Calculated properties

At the HSE06 hybrid DFT level, Ni<sub>4</sub>FeCo<sub>3</sub> (Cm) shows a net spin moment of 1.51 μB per atom.

According to DFT (PBEsol), ReSnF<sub>6</sub> (R-3) has a net spin moment of 0.38 μB per atom.